Calculated properties

HISS gives a regular Si-Si bond with added 2 F near the interface of SiO2 on Si(001) (model 2) (z = 1.9 Å into Si, with z = 0 at interface 1) (remark: one site in one model; shallow levels aren't counted) a stable charge across the gap of Si of 0.00 e.
HISS predicts that O-vacancy defect near the interface between Si₄O₅N₂ and Si(001) (distance to interface 1 = 0.3 Å, in a-Si₄O₅N₂, Si coordination number 2) (remark: one site in one model; shallow levels aren't counted) has a stable charge across the gap of Si of 0.00 e.
r²SCAN predicts that an O vacancy near the interface of La-doped HfO2/SiO2 on Si(001) (0.2 Å into the amorphous HfO2 from interface 2, the first interface of SiO2 with HfO2) (remark: one site in one model; shallow levels aren't counted; includes a wider rearrangement of the stack; a lower structure may be missing) has a stable charge across the gap of Si of 2 e.